Calculated properties

With AM05, we obtain for orthorhombic Ti4CoCuAl4 (space group No. 38) (remark: doubtful: it includes the strain energy of another functional's geometry) a Ti2CoAl2–Ti2CuAl2 mixing energy (I4mm endmembers as reference) of 12.96 meV per atom.